First-principles data

With PET-OMat-S (machine-learned potential), we obtain for SnSr<sub>2</sub>Ba<sub>2</sub>S<sub>5</sub> (Cm) (remark: doubtful: the cell and its end members may not have kept one structure) an energy of mixing from Sr4SnS5 and Ba4SnS5 in the I4/m structure of 10.89 meV/atom.